Computed values

RPBE on r2SCAN+rVV10 geometries run on one Ru atom on free-standing graphene with a single C vacancy whose 3 rim atoms are replaced by N (remark: the same calculation in r2SCAN+rVV10 missed its lab check) finished: Eb at the lowest-energy site, relative to the free atom (positive = bound) = 4.14 eV, transition-state energy for penetration relative to the free atom = -1.02 eV, energy change from an adatom on the pristine sheet to the most stable site = -3.22 eV, saddle-point energy for permeation through the sheet, relative to an adatom on the pristine sheet = -0.10 eV
RPBE on rescaled r2SCAN geometries run on copper (Cu) (Fm-3m), substitutional Ta-Cl pair (both on Cu sites), 108-site supercell, 4.01 Å apart, on lattice sites 3.57 Å apart, sharing no host neighbours (remark: the same calculation in r2SCAN missed its lab check on indium's pairs in Cu and Ag; the interaction reaches far, so further shells and periodic images may matter) finished: pair binding energy (positive when binding is favorable) = -0.105 eV
rev-vdW-DF2 on r2SCAN+rVV10 geometries run on Sb adatom on a free-standing 1H-MoSe2 monolayer with two neighbouring V_Se2 column vacancies, top and bottom Se missing in each (remark: the same calculation in r2SCAN+rVV10 missed its lab check) finished: Eb at the lowest-energy site, relative to the free atom (positive = bound) = 3.59 eV, transition-state energy for penetration relative to the free atom = -2.16 eV, energy change from an adatom on the pristine sheet to the most stable site = -3.24 eV, saddle-point energy for permeation through the sheet, relative to an adatom on the pristine sheet = -1.81 eV
HSE06-D3(BJ) on r2SCAN+rVV10 geometries run on one H atom on free-standing pristine monolayer h-BN (remark: barely checked against measurements) finished: Eb (most stable site, vs. free atom, positive when bound) = 0.03 eV, energy relative to ½ H2 (at its deepest site) = 2.23 eV
RPBE on r2SCAN+rVV10 geometries run on single Co atom on freestanding monolayer 1H-WSe2 with a V_W defect (remark: the same calculation in r2SCAN+rVV10 missed its lab check) finished: Eb at the lowest-energy site, relative to the free atom (positive = bound) = 6.53 eV, energy change from an adatom on the pristine sheet to the most stable site = -5.23 eV
HSE06+rVV10 on r2SCAN+rVV10 geometries run on single W atom on suspended 1H-MoS2 monolayer with a nearest opposite-face pair of S vacancies at 4% biaxial tension (remark: the same calculation in r2SCAN+rVV10 missed its lab check) finished: Eb at the lowest-energy site, relative to the free atom (positive = bound) = 6.70 eV, transition-state energy for penetration relative to the free atom = -5.03 eV, energy change from an adatom on the pristine sheet to the most stable site = -1.58 eV, saddle-point energy for permeation through the sheet, relative to an adatom on the pristine sheet = 0.09 eV
RPBE on rescaled r2SCAN geometries run on copper dialuminide (CuAl2) (I4/mcm), Ti_Al-C_i pair, θ phase structure, 96-site supercell, 2.07 Å apart, sharing 3 host neighbours, C beside 4 Al (remark: not checked against measurements; the interaction reaches far, so further shells and periodic images may matter; may not be converged with the k-mesh) finished: pair binding energy (positive when binding is favorable) = 0.099 eV
RPBE on rescaled r2SCAN geometries run on Al (Fm-3m), Cu-F pair (Cu on Al's site and F off-centre on a vacant Al site), 108-site supercell (remark: the same calculation in r2SCAN missed its lab check on indium's pairs in Cu and Ag; takes r2SCAN's k-mesh correction, which is too large for this functional; may include binding to the vacancy beside F; may not be converged with the k-mesh) finished: maximum binding energy among the configurations examined (attraction positive) = 0.125 eV
HSE06+rVV10 on r2SCAN+rVV10 geometries run on one Li atom on free-standing monolayer 1H-MoS2 with O in place of both S atoms of one column (remark: the same calculation in r2SCAN+rVV10 missed its lab check) finished: Eb at the lowest-energy site, relative to the free atom (positive = bound) = 2.41 eV, transition-state energy for penetration relative to the free atom = 2.71 eV, energy change from an adatom on the pristine sheet to the most stable site = -0.48 eV, saddle-point energy for permeation through the sheet, relative to an adatom on the pristine sheet = 4.64 eV
RPBE on rev-vdW-DF2 geometries run on lone lithium adatom on suspended monolayer 1H-TaS2 with one oxygen dopant replacing an S atom of the upper face (remark: the same calculation in r2SCAN+rVV10 missed its lab check) finished: Eb at the lowest-energy site, relative to the free atom (positive = bound) = 3.42 eV, transition-state energy for penetration relative to the free atom = 0.38 eV, energy change from an adatom on the pristine sheet to the most stable site = -0.16 eV, saddle-point energy for permeation through the sheet, relative to an adatom on the pristine sheet = 3.64 eV
RPBE on r2SCAN+rVV10 geometries run on one Sn atom on free-standing graphene with a hexavacancy (one ring removed) (remark: the same calculation in r2SCAN+rVV10 missed its lab check) finished: Eb at the lowest-energy site, relative to the free atom (positive = bound) = 5.55 eV, energy change from an adatom on the pristine sheet to the most stable site = -5.58 eV
rev-vdW-DF2 on r2SCAN+rVV10 geometries run on single Mg atom on unsupported graphene with one V_C point defect (remark: the same calculation in r2SCAN+rVV10 missed its lab check) finished: Eb at the lowest-energy site, relative to the free atom (positive = bound) = 1.68 eV, transition-state energy for penetration relative to the free atom = 1.10 eV, energy change from an adatom on the pristine sheet to the most stable site = -1.52 eV, saddle-point energy for permeation through the sheet, relative to an adatom on the pristine sheet = 1.26 eV